HSE06 predicts that C substituting for O near the a-Al2O3/a-InGaZn4O7 interface (1.9 Å into the a-InGaZn4O7 from interface 1) (remark: one site in one model; one charge is only metastable; the glass itself may hold the carrier; includes a wider rearrangement of the stack; an unsure charge correction; this method missed its lab check) has a thermodynamic transition level ε(+6/+4) relative to the valence band maximum of amorphous InGaZn4O7 of 3.16 eV.
r2SCAN predicts that an added Pd atom in NiSi2 (Fm-3m) (having taken the site of one Ni, which it pushed off) has a Pd Bader charge of -1.30 e, a local magnetic moment on Pd of 0 μ_B, an Ω_rel of 15.3 Å³, a closest Pd-Si contact of 2.43 Å and a closest Pd-Ni contact of 2.73 Å.
r2SCAN gives the H_i–F_O complex in cubic scandia (Ia-3, No. 206) (charge 0, C1 symmetry, atom: the defect's F, with 4 Sc and 1 O as neighbours) an Einstein frequency along the stiffest axis (all other atoms fixed) of 383 1/cm, a second-highest vibrational wavenumber from the single-atom partial Hessian (all other atoms frozen) of 298 1/cm and an Einstein wavenumber along the softest principal axis (all other atoms fixed) of 218 1/cm.
r²SCAN+rVV10 gives TDMAZ/Pt(111) (clean surface) (molecular adsorption, coverage 0.94 nm⁻²) (remark: this method missed its lab check) an adsorption energy E_ads (negative = exothermic) of -4.35 eV.
LAK on r²SCAN geometries predicts that an O atom (bonded to 3 In and 1 Ga; 3.88 Å from the defect) at interstitial H (charge -1; as H on metal; nearest metals Zn at 1.6 Å, In at 2.0 Å, Zn at 2.4 Å, Zn at 2.6 Å and Zn at 3.2 Å) in In-Ga-Zn oxide (amorphous, 5:1:6 metal atomic ratio) (remark: such values missed their lab check; a learned potential made the glass; usually not the lowest form at this charge; includes a lasting rearrangement of the glass) has an electric quadrupole coupling constant C_Q of the O-17 nucleus of 1.87 MHz.
ωB97M-V/SMD//B3LYP-D4 predicts that Br2 oxidation of the Si-Si bond in SiH3-SiH3, a cluster model of silicon, in water (extra explicit H2O: 3, etchant: 1 mol/L, mechanism: one-step oxidation) (remark: this method missed its lab check) has an electronic energy of the reactant complex relative to the isolated reactants of -20.1 kJ mol⁻¹, an electronic energy of the transition state relative to the separated reactants (Si-O forms, Si-Br forms, Si-Si breaks and Br-Br breaks) of 46.4 kJ/mol and an electronic energy of the product complex relative to the isolated reactants of -347.4 kJ mol⁻¹.
HSE06 gives Pb on Al's site in rhombohedral LaAlO3 (R-3c) (remark: spin-orbit coupling matters here, and is left out; r2SCAN misplaces the host's 4f levels; the host's gap may be too narrow; this method missed its lab check) a charge-state transition level (+/-) referenced to the VBM of 3.92 eV and a charge-state transition level (+/-) under the CBM of 1.56 eV.
optB86b-vdW predicts that a bilayer of α-In2Se3-type Al2Te3 (fourfold side down) on α-In2Se3-type Al2Te3 (fourfold side up) in AcBbA CbBaC stacking (site letters run upward through the stack, cations lowercase and anions uppercase) (remark: not checked against measurements; sensitive to the choice of valence shells) has an energy relative to AcBbA BaAcB stacking of -6.00 meV per unit cell and a van der Waals gap (distance between facing atomic planes) of 3.447 Å.